Q: What does HSE06//r2SCAN+rVV10 give for GaN(10-10), with one OH on each top Ga and one H on each top N, after adsorbing 8.1 HF per nm² (0.99 nm² cell) (remark: a rebuilt layer, which a real surface needn't reach)?
A: The highest occupied level of the slab's upper half (relative to vacuum) is -5.90 eV and the lowest unoccupied level of the slab's upper half (relative to vacuum) is -2.12 eV.

Task: estimate the r2SCAN+rVV10 result for Cl-covered diamond(100) at 7.9 Cl atoms/nm², starting from the clean (2×1) symmetric-dimer surface (in-plane supercell area: 1.01 nm2) (remark: r2SCAN+rVV10's magnetism here may be an artefact; this method missed its lab check on level shifts).
Answer: highest occupied level of the slab's upper half (relative to vacuum) -6.63 eV and lowest unoccupied level of the slab's upper half (relative to vacuum) -4.05 eV

Task: estimate the r2SCAN+rVV10 result for Ge(110):H, one H on each top Ge atom, after substituting Cl for 0.7 H per nm² (in-plane supercell area: 1.36 nm2) (remark: this method missed its lab check on level shifts).
Answer: highest occupied level of the slab's upper half (relative to vacuum) -4.67 eV and lowest unoccupied level of the slab's upper half (relative to vacuum) -3.64 eV

Task: estimate the r2SCAN+rVV10 result for initially bare α-Al2O3(1-102), after adsorbing 6.6 HF per nm² (1.22 nm² cell).
Answer: highest occupied level of the slab's upper half (relative to vacuum) -8.62 eV and lowest unoccupied level of the slab's upper half (relative to vacuum) -2.79 eV

Task: estimate the HSE06//r2SCAN+rVV10 result for Si(111), each top Si atom capped by one H, after adsorption of 1.7 HCl nm⁻² (in-plane supercell area: 1.15 nm2) (remark: a rebuilt layer, which a real surface needn't reach; r2SCAN+rVV10 missed its lab check on level shifts).
Answer: highest occupied level of the slab's upper half (relative to vacuum) -5.49 eV and lowest unoccupied level of the slab's upper half (relative to vacuum) -3.69 eV

Task: estimate the HSE06//r2SCAN+rVV10 result for initially bare MgO(100) after substitution of 8.5 O/nm² by S (in-plane supercell area: 1.41 nm2) (remark: a rebuilt layer, which a real surface needn't reach).
Answer: highest occupied level of the slab's upper half (relative to vacuum) -6.81 eV and lowest unoccupied level of the slab's upper half (relative to vacuum) -2.81 eV

Task: estimate the HSE06//r2SCAN+rVV10 result for a rearranged form of α-cristobalite SiO2(101) with NH2, after adsorbing 0.6 HCl per nm² (1.63 nm² cell) (remark: the surface is metastable, as it has a lower form).
Answer: highest occupied level of the slab's upper half (relative to vacuum) -6.68 eV and lowest unoccupied level of the slab's upper half (relative to vacuum) -1.21 eV

Task: estimate the r2SCAN+rVV10 result for SrO-terminated tetragonal SrTiO$_{3}$ (001), originally clean, after adsorbing 0.8 HF per square nanometre (in-plane supercell area: 1.21 nm2).
Answer: highest occupied level of the slab's upper half (relative to vacuum) -4.65 eV and lowest unoccupied level of the slab's upper half (relative to vacuum) -2.15 eV

Task: estimate the HSE06//r2SCAN+rVV10 result for the previously adsorbate-free (110) face of rutile-structure TiO$_{2}$ loaded with 5.2 HBr per square nanometer (in-plane supercell area: 1.15 nm2) (remark: a rebuilt layer, which a real surface needn't reach; sensitive to the slab's thickness).
Answer: highest occupied level of the slab's upper half (relative to vacuum) -7.35 eV and lowest unoccupied level of the slab's upper half (relative to vacuum) -5.26 eV

Q: What does HSE06//r2SCAN+rVV10 give for the previously adsorbate-free (110) face of rutile-structure GeO$_{2}$ in which 2 chlorine atoms take the place of each of 5.6 oxygen atoms per nm² (in-plane supercell area: 1.07 nm2) (remark: a rebuilt layer, which a real surface needn't reach; sensitive to the slab's thickness)?
A: The highest occupied level of the slab's upper half (relative to vacuum) is -8.65 eV and the lowest unoccupied level of the slab's upper half (relative to vacuum) is -4.05 eV.